Simulation summary

crystal & symmetry & system & functional & E_g (RPBE) [eV] & observed \\
\hline
BaPd₂P₄ & I4/mmm & compare: mixture & RPBE & 0.00 & - \\
Mn5Al & Cmmm & compare: mixture & RPBE & 0.00 & - \\
alpha-tungsten carbide & - & compare: elements & RPBE & 0.00 & band gap = 0 eV (a metal, no gap) \\
BaMg6Ge2 & P4/mmm & compare: mixture & RPBE & 0.00 & - \\